Within DFT-r2SCAN, La6Sb4O12Se3 (No. 227) is found to have a density of states effective mass for electrons of 1.1 m0, an effective density of states at the conduction band edge at 300 K of 3.1e+19 cm^-3, an energy separation between the two lowest conduction bands of 0.00 eV, an effective mass of a hole (m*_h) of 0.37 m0, a hole density-of-states effective mass of 0.34 m0 and a N_v at 300 K of 5e+18 cm^-3.
Within DFT-r2SCAN, RbHgGaF6 (P312) is found to have a density of states effective mass for electrons of 0.81 m0, an effective density of states at the conduction band edge at 300 K of 1.8e+19 cm^-3, an energy separation between the two lowest conduction bands of 4.41 eV, an effective mass of a hole (m*_h) of 24 m0, a hole density-of-states effective mass of 25 m0 and a N_v at 300 K of 3.1e+21 cm^-3.
Within r2SCAN+rVV10, C11H8N2 (No. 43) is found to have a density of states effective mass for electrons of 14 m0, an effective density of states at the conduction band edge at 300 K of 1.3e+21 cm^-3, an energy separation between the two lowest conduction bands of 0.00 eV, an effective mass of a hole (m*_h) of 9.3 m0, a hole density-of-states effective mass of 10 m0 and a N_v at 300 K of 8.2e+20 cm^-3.
CaZrO3 (No. 63) was studied in DFT-r2SCAN, where its density of states effective mass for electrons equals 0.89 m0, its effective density of states at the conduction band edge at 300 K equals 2.1e+19 cm^-3, its energy separation between the two lowest conduction bands equals 0.57 eV, its effective mass of a hole (m*_h) equals 1.2 m0, its hole density-of-states effective mass equals 1.4 m0 and its N_v at 300 K equals 4.1e+19 cm^-3.
Eu2ScNbO7 (Imma) was studied in DFT-r2SCAN, where its density of states effective mass for electrons equals 9.8 m0, its effective density of states at the conduction band edge at 300 K equals 7.8e+20 cm^-3, its splitting between the lowest CB and the next like-spin CB equals 0.00 eV, its ΔE from CBM to opposite-spin CBM equals 2.71 eV, its effective mass of a hole (m*_h) equals 2.1 m0 and its hole density-of-states effective mass equals 1.2 m0.
Within DFT-r2SCAN, ilmenite-type AgSbO3 is found to have a density of states effective mass for electrons of 0.26 m0, an effective density of states at the conduction band edge at 300 K of 3.3e+18 cm^-3, an energy separation between the two lowest conduction bands of 4.20 eV, an effective mass of a hole (m*_h) of 2.5 m0, a hole density-of-states effective mass of 9.6 m0 and a N_v at 300 K of 7.4e+20 cm^-3.
SrCuCrS3 (Cmcm) was studied in DFT-r2SCAN, where its density of states effective mass for electrons equals 2.0 m0, its effective density of states at the conduction band edge at 300 K equals 7e+19 cm^-3, its splitting between the lowest CB and the next like-spin CB equals 0.33 eV, its ΔE from CBM to opposite-spin CBM equals 0.89 eV, its effective mass of a hole (m*_h) equals 0.94 m0 and its hole density-of-states effective mass equals 0.96 m0.
Within r2SCAN+rVV10, EuInCl3 (No. 63) is found to have a density of states effective mass for electrons of 0.30 m0, an effective density of states at the conduction band edge at 300 K of 4.2e+18 cm^-3, a splitting between the lowest CB and the next like-spin CB of 0.80 eV, a ΔE from CBM to opposite-spin CBM of 0.17 eV, an effective mass of a hole (m*_h) of 26 m0 and a hole density-of-states effective mass of 22 m0.
Within DFT-r2SCAN, Rb2Ga2O(BO3)2 (P21/c) is found to have a density of states effective mass for electrons of 0.49 m0, an effective density of states at the conduction band edge at 300 K of 8.6e+18 cm^-3, an energy separation between the two lowest conduction bands of 1.07 eV, an effective mass of a hole (m*_h) of 20 m0, a hole density-of-states effective mass of 9.6 m0 and a N_v at 300 K of 7.5e+20 cm^-3.
Within DFT-r2SCAN, CsAgRhF6 (No. 149) is found to have a density of states effective mass for electrons of 15 m0, an effective density of states at the conduction band edge at 300 K of 1.4e+21 cm^-3, a splitting between the lowest CB and the next like-spin CB of 2.35 eV, an effective mass of a hole (m*_h) of 22 m0, a hole density-of-states effective mass of 15 m0 and a N_v at 300 K of 1.4e+21 cm^-3.
YFeO4 (No. 141) was studied in r2SCAN+U, where its density of states effective mass for electrons equals 3.1 m0, its effective density of states at the conduction band edge at 300 K equals 1.4e+20 cm^-3, its splitting between the lowest CB and the next like-spin CB equals 0.00 eV, its ΔE from CBM to opposite-spin CBM equals 0.97 eV, its effective mass of a hole (m*_h) equals 1.1 m0 and its hole density-of-states effective mass equals 0.79 m0.
Within DFT-r2SCAN, LiLa2PuS5 (No. 36) is found to have a density of states effective mass for electrons of 0.65 m0, an effective density of states at the conduction band edge at 300 K of 1.3e+19 cm^-3, a splitting between the lowest CB and the next like-spin CB of 0.43 eV, a hole density-of-states effective mass of 26 m0, a N_v at 300 K of 3.4e+21 cm^-3 and a ΔE to next VB (same spin) of 0.00 eV.